Computed values

At the harmonic transition-state theory on RPBE//rev-vdW-DF2 level, Rh(C₂H₅)F₅* → Rh(C₂H₄)F₅* + H* on Rh(111) (remark: further bonds break past the saddle) shows a decadic logarithm of the forward rate coefficient in s⁻¹ at 200 °C of 0.4, a decadic logarithm of the forward rate coefficient in s⁻¹ at 300 °C of 2.5, a decadic logarithm of the forward rate coefficient in s⁻¹ at 400 °C of 4.0 and a base-10 logarithm of the per-site reverse rate constant in s⁻¹ at 300 °C and unit coverages of 0.9.
At the harmonic transition-state theory on rev-vdW-DF2 level, the acac-release step SiH₂OC(CH₃)(CHC(CH₃)(O))* ⟶ acac* + SiH₂* at the Co(0001) surface (acac: acetylacetonate) (remark: this method missed its lab check on barriers; the saddle has no imaginary mode on a rigid slab; the barrier may be far too high, as the path may not begin at the reactant's lowest pose) shows a decadic logarithm of the forward rate coefficient in s⁻¹ at 200 °C of 4.6, a decadic logarithm of the forward rate coefficient in s⁻¹ at 300 °C of 6.0, a decadic logarithm of the forward rate coefficient in s⁻¹ at 400 °C of 7.0 and a base-10 logarithm of the per-site reverse rate constant in s⁻¹ at 300 °C and unit coverages of 8.3.
At the harmonic transition-state theory on r2SCAN+rVV10//rev-vdW-DF2 level, the reaction Ru(C6H6)* → Ru* + C6H6* on Ru(10-11) (remark: the same calculation in rev-vdW-DF2 missed its lab check on barriers; an earlier saddle may be higher) shows a decadic logarithm of the forward rate coefficient in s⁻¹ at 200 °C of 10.2, a decadic logarithm of the forward rate coefficient in s⁻¹ at 300 °C of 10.7, a decadic logarithm of the forward rate coefficient in s⁻¹ at 400 °C of 11.1 and a base-10 logarithm of the per-site reverse rate constant in s⁻¹ at 300 °C and unit coverages of 7.4.
At the harmonic transition-state theory on rev-vdW-DF2 level, the reaction SiH2Cl* → SiHCl* + H* on Mo(111) (remark: this method missed its lab check on barriers; only an estimate, as no saddle converged; a reactant or product has no intact minimum; further bonds break past the saddle) shows a decadic logarithm of the forward rate coefficient in s⁻¹ at 200 °C of 11.3, a decadic logarithm of the forward rate coefficient in s⁻¹ at 300 °C of 11.7 and a decadic logarithm of the forward rate coefficient in s⁻¹ at 400 °C of 11.9.
According to harmonic transition-state theory on RPBE//rev-vdW-DF2, the surface reaction Ti(CH₃)Cl₃_ads → Ti(CH₂)Cl₃_ads + H_ads on TiN(100), N/Ti termination has a decadic logarithm of the forward rate coefficient in s⁻¹ at 200 °C of -1.5, a decadic logarithm of the forward rate coefficient in s⁻¹ at 300 °C of 0.9, a decadic logarithm of the forward rate coefficient in s⁻¹ at 400 °C of 2.7, a base-10 logarithm of the per-site reverse rate constant in s⁻¹ at 300 °C and unit coverages of 8.4 and a log₁₀ of the surface reaction probability per collision from the gas phase at 300 °C of -4.5.
At the harmonic transition-state theory on r2SCAN+rVV10//rev-vdW-DF2 level, CH₃N(CH)CH₃* → CH₃N(CH)CH₂* + H* on Ir(111) (remark: the same calculation in rev-vdW-DF2 missed its lab check on barriers) shows a decadic logarithm of the forward rate coefficient in s⁻¹ at 200 °C of 5.5, a decadic logarithm of the forward rate coefficient in s⁻¹ at 300 °C of 6.8, a decadic logarithm of the forward rate coefficient in s⁻¹ at 400 °C of 7.7 and a base-10 logarithm of the per-site reverse rate constant in s⁻¹ at 300 °C and unit coverages of 4.2.
According to harmonic transition-state theory on r2SCAN+rVV10//rev-vdW-DF2, the reaction Co(cyclo[C(CHCH3)CHCHCHCH])(EtCp)* → Co(EtCp)* + cyclo[C(CHCH3)CHCHCHCH]* on Si-terminated CoSi2(111) (remark: the same calculation in rev-vdW-DF2 missed its lab check on barriers; the saddle is mainly another motion than the bond's breaking) has a decadic logarithm of the forward rate coefficient in s⁻¹ at 200 °C of -5.2, a decadic logarithm of the forward rate coefficient in s⁻¹ at 300 °C of -2.0, a decadic logarithm of the forward rate coefficient in s⁻¹ at 400 °C of 0.3 and a base-10 logarithm of the per-site reverse rate constant in s⁻¹ at 300 °C and unit coverages of -16.9.
According to harmonic transition-state theory on optB88-vdW//rev-vdW-DF2, the reaction cyclo[C(CHCH)CCCHCH]* → cyclo[C(CH)CCCHCH]* + CH* on Si-terminated NiSi2(111) (remark: the same calculation in rev-vdW-DF2 missed its lab check on barriers; the surface itself rearranges) has a decadic logarithm of the forward rate coefficient in s⁻¹ at 200 °C of -6.4, a decadic logarithm of the forward rate coefficient in s⁻¹ at 300 °C of -3.2, a decadic logarithm of the forward rate coefficient in s⁻¹ at 400 °C of -0.9 and a base-10 logarithm of the per-site reverse rate constant in s⁻¹ at 300 °C and unit coverages of 9.2.
According to harmonic transition-state theory on rev-vdW-DF2, the elementary step MoNCl₂* → MoCl₂* + N* over Mo/N-terminated β-Mo₂N(001) (remark: this method missed its lab check on barriers; the saddle has no imaginary mode on a rigid slab; an earlier saddle may be higher) has a decadic logarithm of the forward rate coefficient in s⁻¹ at 200 °C of 0.2, a decadic logarithm of the forward rate coefficient in s⁻¹ at 300 °C of 2.5, a decadic logarithm of the forward rate coefficient in s⁻¹ at 400 °C of 4.1 and a base-10 logarithm of the per-site reverse rate constant in s⁻¹ at 300 °C and unit coverages of 1.3.
According to harmonic transition-state theory on RPBE//rev-vdW-DF2, the reaction Ti(C₂H₄)(CH₃)Cl₂* → Ti(CH₃)Cl₂* + C₂H₄* on Al-terminated γ-TiAl(110) has a decadic logarithm of the forward rate coefficient in s⁻¹ at 200 °C of 7.2, a decadic logarithm of the forward rate coefficient in s⁻¹ at 300 °C of 8.2 and a decadic logarithm of the forward rate coefficient in s⁻¹ at 400 °C of 9.0.
At the harmonic transition-state theory on r2SCAN+rVV10//rev-vdW-DF2 level, the SiFCH₃* fragmentation step giving CH₃* + SiF* on a CoSi(100) slab with an Co/Si mixed termination (remark: the same calculation in rev-vdW-DF2 missed its lab check on barriers; the slab's lower magnetic state isn't used) shows a decadic logarithm of the forward rate coefficient in s⁻¹ at 200 °C of 3.5, a decadic logarithm of the forward rate coefficient in s⁻¹ at 300 °C of 4.9, a decadic logarithm of the forward rate coefficient in s⁻¹ at 400 °C of 5.9 and a base-10 logarithm of the per-site reverse rate constant in s⁻¹ at 300 °C and unit coverages of 7.9.
According to harmonic transition-state theory on r2SCAN+rVV10//rev-vdW-DF2, the reaction Mo(CH3C(CH2)(CH3)N)((CH3)3CN)(N(CH3)2)2* → Mo((CH3)3CN)(N(CH3)2)2* + CH3C(CH2)(CH3)N* on Si-terminated hexagonal MoSi2(10-11) (remark: the same calculation in rev-vdW-DF2 missed its lab check on barriers; the saddle has no imaginary mode on a rigid slab; the barrier may be too low, as DFT didn't follow the whole path) has a decadic logarithm of the forward rate coefficient in s⁻¹ at 200 °C of 2.0, a decadic logarithm of the forward rate coefficient in s⁻¹ at 300 °C of 4.1, a decadic logarithm of the forward rate coefficient in s⁻¹ at 400 °C of 5.7 and a base-10 logarithm of the per-site reverse rate constant in s⁻¹ at 300 °C and unit coverages of -3.1.